monoclinic CaCrMoO6 (calcium chromium molybdenum oxide) (Cm, no. 8); BLYP (remark: doubtful: it includes the strain energy of another functional's geometry); energy of formation -2.38 eV per atom